First-principles data

Within r2SCAN+SOC, Sn2GaY6(10-10) in P-62m (d_slab = 7.1 Å) is found to have a density of states N(E) averaged over approximately EF ± 0.2 eV of 1.259 states/eV per atom. MoTa2N3(10-11) in P-62m (d_slab = 9.7 Å) was studied in DFT-HSE06 (remark: doubtful: it includes the strain energy of another functional's geometry), where its specific surface energy equals 2.06 J/m^2. Within DFT-r2SCAN, PtIr2(100) in I4/mmm (d_slab = 8.2 Å) is found to have a specific surface energy of 2.68 J/m^2. Se substituting for B in AlB2-type YB2 in P6/mmm (1 in 36) was studied in DFT-PBEsol, where its energy of substitution equals -0.27 eV. The V_{O}^{×} defect in calcite-type iron(III) borate in R-3c (40-site supercell, all Δμ = 0 relative to the elemental phases) was studied in DFT-PBEsol (remark: doubtful), where its defect formation enthalpy ΔHf equals 3.77 eV. Within r2SCAN+D3(BJ), Sc4CN(010) in C2/m (d_slab = 4.9 Å) is found to have a specific surface energy of 2.25 J/m^2. Within PBEsol+DMFT, the Ga_{Fe}^{×} defect in GaFeMn6N2 in Fm-3m (calculated in a cell of 40 atoms) is found to have a largest long-lived d-shell local moment in the paramagnetic state of 2.953 μ_B and a max. instantaneous d moment of 3.278 μ_B. The K_{La} defect in monoclinic lanthanum orthotantalate (1/4 substitution) was studied in DFT-r2SCAN, where its cell length a equals 7.711 angstrom, its lattice parameter b equals 5.798 angstrom, its unit cell dimension c equals 7.848 angstrom, its average distance from the impurity site to the 8 nearest atoms equals 2.792 angstrom and its change in average atomic volume equals 3.682 %.